At the HSE06 hybrid DFT level, C_O-H complex near the a-HfO₂/a-InGaZnO₄ interface (3.1 angstroms inside the InGaZnO₄ (amorphous) from interface 1) (remark: one site in one model; its depth differs with its charge; this method missed its lab check) shows an isotropic C-13 hyperfine coupling of the atom with the most spin at charge state 0 of 87.9 MHz.

According to HSE06 hybrid DFT, interstitial O near the interface of SiO2 on the polar faces of 4H-SiC (2.2 Å into the 4H-SiC from interface 2, the C face, (000-1), of 4H-SiC against SiO2, bonded to 3 Si at charge +2, bonded to 1 C + 2 Si at charge -2) (remark: one site in one model; involves a charge that breaks a bond of the interface's own; this method missed its lab check) has an isotropic C-13 hyperfine coupling of the atom with the most spin at charge state -1 of 69.7 MHz.